First-principles data

crystal; functional; minimum interfacial distance [Å]; interface dipole Δ [eV]
I4/mmm WSi2(001) on P63mc ZnO(10-10); r2SCAN+rVV10; 1.71; 0.29
Cmcm Ta3N5(110) covered by Fd-3m LuRh2(100); r2SCAN+rVV10; 2.15; -0.80
P63/mmc BN(0001) covered by R-3m PdCoO2(0001); r2SCAN+rVV10; 2.17; 1.28
R3m InGaZnO4(11-20) covered by P42/mnm MoO2(100); r2SCAN+rVV10; 1.75; 1.09
I41/amd TiO2(101) covered by Cmcm NiB(110); r2SCAN+rVV10; 1.87; -0.62
I-4 ZnGa2Se4(100) covered by P63/mmc Ti3Al(20-21); r2SCAN+rVV10; 2.45; -1.04
Fddd Sc2Se3(001) covered by R-3m PtCoO2(01-12); r2SCAN+rVV10; 2.03; 0.13
F-43m ZnTe(110) covered by P-62m Pd2Si(11-21); r2SCAN+rVV10; 2.52; 0.52
P-43m Cu3TaSe4(110) covered by Pm-3m SrTl(110); r2SCAN+rVV10; 2.63; -0.22
Fm-3m Pt(111) on P63mc AlN(11-20); r2SCAN+rVV10; 2.13; 1.23
F-43m BeS(100) covered by Fm-3m HfC(100); r2SCAN+rVV10; 1.76; -1.18
Pnma YScO3(100) covered by P6/mmm YSi2(10-11); r2SCAN+rVV10; 1.79; 1.30
P21/c BaO2H2(001) covered by Pm-3m Ba3SnO(111); r2SCAN+rVV10; 1.81; 1.32
P63mc BeO(11-20) covered by Fd-3m ScNi2(111); r2SCAN+rVV10; 2.07; 0.50
I-42d CuPN2(100) covered by P-3m1 Sb2Te(0001); r2SCAN+rVV10; 2.14; -0.71
Fd-3m TiW(110) [bcc (110)] on Pm-3m KMgH3(110); r2SCAN+rVV10; 1.85; 1.74